DFT results

Calculations on SrSbAsO6 (space group P312) with SCAN yield an onset of the high-absorption region (α ≥ 10/μm) of 4.806 eV, an optical reflectivity at a wavelength of 589 nm of 9.272 %, a refractive index n (λ = 589 nm) of 1.876, an extinction coefficient at 589 nm of 0.000, a refractive index n (λ = 193 nm) of 1.837 and an extinction coefficient at 193 nm of 0.481.